Computed values

| crystal | space group | system | functional | remark | result |
|---|---|---|---|---|---|
| trigonal Hf$_{3}$Zr$_{2}$WSi$_{6}$C$_{12}$ | P31m | - | DFT (PBEsol) | - | density of states within about 0.4 eV of the Fermi level 0.254 states/eV per atom; energy of mixing from HfZrSi2C4 and HfWSi2C4 in the P3m1 structure -7.961 meV/atom |
| epsilon carbide (Fe$_{3}$C) | - | neutral C self-interstitial, calculated in a cell of 24 atoms | HSE06 hybrid DFT | - | density of states within about 0.4 eV of the Fermi level 0.312 states/eV per atom; spin polarisation near the Fermi level -58.20 %; net spin moment of the cell 43.83 μB; largest spin moment on one atom 2.712 μB |
| orthorhombic La$_{2}$Te$_{5}$ | Cmcm | neutral La self-interstitial, calculated in a cell of 28 atoms | rVV10 | doubtful: the cell, or its vacuum, may be too small for this result | density of states within about 0.4 eV of the Fermi level 0.318 states/eV per atom |
| Hf2PdH2 | I4/mmm | - | r2SCAN meta-GGA | - | density of states within about 0.4 eV of the Fermi level 0.577 states/eV per atom |
| tetragonal Ca$_{2}$MgNi$_{4}$Sb$_{3}$ | P-4m2 | - | DFT (PBEsol) | - | density of states within about 0.4 eV of the Fermi level 0.547 states/eV per atom |
| C11b MoGe$_{2}$ | - | - | DFT (PBEsol) | - | density of states within about 0.4 eV of the Fermi level 0.252 states/eV per atom |
| trigonal Pt$_{5}$Se$_{8}$Te$_{2}$ | P-3m1 | neutral missing Se atom (site 4 of 4), calculated in a cell of 45 atoms | r2SCAN+D3(BJ) | - | density of states within about 0.4 eV of the Fermi level 0.308 states/eV per atom |
| hexagonal BaRh$_{6}$Ge$_{4}$ | P-6m2 | neutral missing Ge atom (9-fold site), calculated in a cell of 33 atoms | HSE06 hybrid DFT | - | density of states within about 0.4 eV of the Fermi level 0.418 states/eV per atom |
| orthorhombic Sr$_{2}$Zn$_{4}$AlSn$_{3}$ | C222 | - | vdW-DF | - | density of states within about 0.4 eV of the Fermi level 0.249 states/eV per atom |
| orthorhombic TiCoGe | Pnma | - | r2SCAN meta-GGA | - | density of states within about 0.4 eV of the Fermi level 0.703 states/eV per atom |
| Ca2IrZn6 | P-3m1 | - | r2SCAN meta-GGA | - | density of states within about 0.4 eV of the Fermi level 0.349 states/eV per atom |
| monoclinic NiAgCu$_{3}$ | Cm | - | DFT-LDA | - | density of states within about 0.4 eV of the Fermi level 0.595 states/eV per atom; largest spin moment on one atom 0.000 μB |
| hexagonal Mo$_{4}$InGeC$_{2}$ | P-6m2 | - | vdW-DF3-opt2 | - | density of states within about 0.4 eV of the Fermi level 0.597 states/eV per atom |
| monoclinic Y$_{4}$Ga$_{2}$SnGe$_{3}$ | Cm | - | HSE06 hybrid DFT | - | density of states within about 0.4 eV of the Fermi level 0.393 states/eV per atom; energy of mixing from Y2GaGe2 and Y2GaSn2 in the Immm structure 18.28 meV/atom |
| tetragonal LaSc$_{5}$Al$_{4}$ | P4/mmm | Ba atom occupying a La lattice site, on 1 of 4 sublattice sites | r2SCAN+SOC | - | density of states within about 0.4 eV of the Fermi level 0.624 states/eV per atom |
| CsCl-type CoAl | - | - | MN15-L | - | density of states within about 0.4 eV of the Fermi level 0.425 states/eV per atom |
| orthorhombic IrNi$_{3}$Si$_{2}$ | Pmc2$_{1}$ | - | vdW-DF3-opt1 | - | density of states within about 0.4 eV of the Fermi level 0.307 states/eV per atom |
| Ti5V3C2N2 | Cm | - | DFT-LDA | - | density of states within about 0.4 eV of the Fermi level 0.595 states/eV per atom |
| rhombohedral Pd$_{3}$S$_{8}$ | R-3 | P atom occupying a S lattice site (4-fold site), on 1 of 24 sublattice sites | GAM | - | density of states within about 0.4 eV of the Fermi level 0.485 states/eV per atom |
| tetragonal Ta$_{4}$MoCr | P4/mmm | neutral antisite Ta on the Cr sublattice, calculated in a cell of 24 atoms | r2SCAN meta-GGA | - | density of states within about 0.4 eV of the Fermi level 0.992 states/eV per atom |
| trigonal SnSi$_{5}$ | P3m1 | Al atom occupying a Si lattice site (site 1 of 10), on 1 of 30 sublattice sites | LAK | - | density of states within about 0.4 eV of the Fermi level 0.061 states/eV per atom |
| orthorhombic Ta$_{4}$W$_{3}$Mo | Pmmm | - | r2SCAN+SOC | - | density of states within about 0.4 eV of the Fermi level 0.771 states/eV per atom |
| orthorhombic Sc$_{2}$ZnAl$_{3}$ | Pmm2 | neutral missing Sc atom (next to 10 Al, 2 Sc and 2 Zn), calculated in a cell of 36 atoms | HSE06 hybrid DFT | - | density of states within about 0.4 eV of the Fermi level 0.406 states/eV per atom |
| Re4Al11 | P-1 | neutral Re-on-Al antisite (site 5 of 6), 30-atom cell | r2SCAN meta-GGA | - | density of states within about 0.4 eV of the Fermi level 0.262 states/eV per atom |